Calculated properties

Within r²SCAN, HfZn (space group Pnma, orthorhombic) is found to have a volume per atom of 18 Å3/atom. LiNi2Cu3 (space group P4mm) was studied in r2SCAN+rVV10, where its D_calc equals 7.92 g/cm³, its energy above the convex hull of competing phases equals 36 meV/atom, its atomization energy per atom equals 3.94 eV atom⁻¹ and its density of states at the Fermi level equals 0.56 per eV per atom.